Simulation summary

* MgCdHgS3 (Cm), neutral mercury vacancy (site 2 of 2), simulation box of 24 atoms: HSE06 hybrid DFT calculated max. energy gap near E_F 1.295 eV, calculated E_gap (HOMO-LUMO) 0.000 eV, total spin magnetic moment of the cell 2 μB, largest local magnetic moment (spin contribution) 0.451 μB
* AgCu8(0001) slab (R-3), t_film = 6.3 Å: r²SCAN+SOC WF 4.79 eV
* rock-salt AgCl (Fm-3m), Te substituting for Cl, 12.5% Te: DFT (PBEsol) a-axis length 5.503 Å, average distance from the dopant site to its 6 nearest neighbors 2.763 Å, atomic volume change ΔΩ/Ω_0 3.077 %
* MgHg2ZnTe4 (R3m), (11-20) surface, 6.8 Å film: vdW-DF-cx electron affinity χ 3.65 eV
* ScPdNiGa(110) slab (F-43m), t_film = 10.9 Å: r²SCAN-L WF 3.87 eV
* Ti2Nb8Ge3Si3 (P1): DFT (PBEsol) density of states within about 0.4 eV of the Fermi energy 0.665 states/eV per atom
* TiVCrMn (P4mm): DFT (PBEsol) softest optical mode frequency at q = 0 (negative if unstable) 168.9 1/cm
* HfInSe2 (R3m), (11-20) surface, 7.2 Å film: r2SCAN meta-GGA (remark: doubtful: it includes the strain energy of another functional's geometry) surface energy 0.60 J/m²